DFT results

Crystal  System  Functional  Remark  Result
Ni in place of one Nb atom 3.3 Å below the Si-terminated NbSi2(10-12) surface  -  BEEF-vdW on rescaled rev-vdW-DF2 geometries  the same calculation in rev-vdW-DF2 missed its lab check on pure metals  E_sub (Ni replacing Nb, vs. solid Nb and FM solid Ni) 1.76 eV; segregation energy relative to the equivalent site 4.1 Å below the surface (negative if this site is favored) -0.59 eV
gas-phase dissociative ionization e⁻ + InF3(thf) → InF3⁺ + THF + 2 e⁻  thf: tetrahydrofuran  ωB97M-V//ωB97X-D3(BJ)  not checked against measurements  thermochemical threshold at 0 K 14.28 eV
amorphous Ga2O3 (a-Ga2O3)  Ga atom (bonded to 4 O; 3.58 Å from the defect) at an O vacancy holding one H (charge +1; as H on metal; the missing O was bonded to 4 Ga; nearest metals Ga at 1.8 Å, Ga at 2.1 Å, Ga at 2.2 Å, Ga at 2.3 Å and Ga at 3.4 Å)  r²SCAN  not checked against measurements; a learned potential made the glass; without the cell's charged background, about 0.2 eV higher per unit of positive charge; with the core hole its sign may differ  Ga 1s binding energy shift in the initial-state approximation, relative to the Ga mean in the pristine film 0.31 eV; initial-state Ga 1s core-level binding energy shift relative to the same atom in the defect-free structure 0.05 eV
amorphous phase of In-Ga-Zn-O with 5:1:3 cation stoichiometry  In atom (bonded to 5 O; 2.52 Å from the defect) at interstitial H (charge -1; as a hydroxyl; nearest metals Zn at 2.4 Å, Zn at 2.5 Å, In at 2.5 Å, In at 2.9 Å and In at 3.3 Å)  r²SCAN  such values missed their lab check, which had only other elements; a learned potential made the glass; it may ionize in a larger cell; metals trap two of the electrons, and in HSE06 such forms are almost never as stable as charge +1; includes a lasting rearrangement of the glass  C_Q(¹¹⁵In) 264 MHz; electric field gradient asymmetry parameter 0.63
SiH adsorbed on the Ru(10-11) surface  -  r²SCAN+rVV10//rev-vdW-DF2  the same calculation in rev-vdW-DF2 missed its lab check  formation energy relative to SiH4(g) and H2(g) -2.60 eV
amorphous Al2O3 on β-Ga2O3(-201)  added F atom (bonded to 2 Al at 1.83 to 1.85 Å with an angle of 131°; 0.9 Å into the amorphous Al2O3 from the interface) at an O vacancy with added F (charge +1; 0.9 Å into the amorphous Al2O3 from the interface) in a stack  HSE  one small model of the interface; the glass has partly ordered  fluorine partial atomic charge (IAO scheme, ground state) -0.46 e
gas-phase dissociation AlMe2(nBu)⁺ → AlMe2 + nBu⁺ (rearranged)  -  ωB97M-V//ωB97X-D3(BJ)  not checked against measurements  D(0 K) 2.27 eV
O vacancy with 2 added H atoms near the amorphous Al2O3/amorphous InGaZn4O7 interface  in the amorphous Al2O3, 0.1 Å away from interface 1  HISS  one site in one model; not checked against measurements  E_b relative to 2 free H atoms (positive if bound), E_F at the CBM of a-InGaZn4O7 5.46 eV